Calculated properties

DFT (r2SCAN) run on Zn2Pt2Ba (I4/mmm), at 3 GPa finished: near-Fermi-level density of states (DOS, window half-width ≈ 0.2 eV) = 0.341 states/eV per atom
HISS run on Al6Hf2Y (P6/mmm) finished: near-Fermi-level density of states (DOS, window half-width ≈ 0.2 eV) = 0.263 states/eV per atom
HSE03 run on Sc4SbTe4 (C2/m) finished: near-Fermi-level density of states (DOS, window half-width ≈ 0.2 eV) = 0.291 states/eV per atom
hybrid DFT (HSE06) run on AlAu2Sc (Fm-3m) finished: near-Fermi-level density of states (DOS, window half-width ≈ 0.2 eV) = 0.366 states/eV per atom, mean Fermi speed = 8.462 10⁵ m/s
r2SCAN+D3(BJ)-ATM run on CuAu (P6/mmm) finished: near-Fermi-level density of states (DOS, window half-width ≈ 0.2 eV) = 0.307 states/eV per atom
DFT (r2SCAN) run on CoAu3 (P4/mmm) (remark: not the ground state) finished: near-Fermi-level density of states (DOS, window half-width ≈ 0.2 eV) = 0.340 states/eV per atom, electron spin polarization in an energy window around E_F = -18.72 %, highest spin moment of any atom = 2.175 μB
DFT (LDA) run on Al2Co3Zr (P4/mmm) finished: near-Fermi-level density of states (DOS, window half-width ≈ 0.2 eV) = 0.588 states/eV per atom
hybrid DFT (HSE06) run on CoPdGe4 (R-3m), -1% biaxial strain in the (0001) plane finished: near-Fermi-level density of states (DOS, window half-width ≈ 0.2 eV) = 0.229 states/eV per atom, elastic strain energy = 2.159 meV per atom, direction-averaged in-plane stress σ_ip (positive for tension) = -2.067 GPa
PBEsol+SOC run on CoLaBaO4 (I4mm) finished: near-Fermi-level density of states (DOS, window half-width ≈ 0.2 eV) = 0.383 states/eV per atom, highest spin moment of any atom = 1.965 μB, magnitude of the largest atomic orbital magnetic moment = 0.069 μB
DFT (PBEsol) run on Al4PtIr (C2/m) finished: near-Fermi-level density of states (DOS, window half-width ≈ 0.2 eV) = 0.258 states/eV per atom, arithmetic mean of the Voigt and Reuss shear moduli = 82.63 GPa, polycrystalline Young's modulus (Hill) = 214.2 GPa, intraband plasma frequency ω_p (isotropic average) = 4.138 eV, bulk resistivity × MFP, directional mean = 19.67 10⁻¹⁶ Ω m², Poisson's ratio ν_H in the Hill approximation = 0.296
DFT (r2SCAN) run on BAl4Sb3As2 (R3m) finished: near-Fermi-level density of states (DOS, window half-width ≈ 0.2 eV) = 0.047 states/eV per atom
DFT (PBEsol) run on ZnIr3 (I4/mmm) finished: near-Fermi-level density of states (DOS, window half-width ≈ 0.2 eV) = 0.548 states/eV per atom, mean Fermi speed = 4.709 10⁵ m/s, arithmetic mean of the Voigt and Reuss shear moduli = 139.6 GPa, polycrystalline Young's modulus (Hill) = 364.0 GPa, elastic stiffness c11 = 442.0 GPa, elastic stiffness c12 = 247.1 GPa
BLYP run on Pt2CoSc3 (P4/mmm) finished: near-Fermi-level density of states (DOS, window half-width ≈ 0.2 eV) = 0.564 states/eV per atom, electron spin polarization in an energy window around E_F = 2.29 %, highest spin moment of any atom = 0.871 μB
rMS-RPBEl run on Zr3TaCN3 (Amm2) finished: near-Fermi-level density of states (DOS, window half-width ≈ 0.2 eV) = 0.309 states/eV per atom
DFT (r2SCAN) run on K2HfRuO6 (Fm-3m) (remark: doubtful: the cells may be in different spin or electronic states, so their differences needn't come from the stated change) finished: near-Fermi-level density of states (DOS, window half-width ≈ 0.2 eV) = 0.336 states/eV per atom
DFT (r2SCAN) run on Li4Cu (I4/mmm) finished: near-Fermi-level density of states (DOS, window half-width ≈ 0.2 eV) = 0.384 states/eV per atom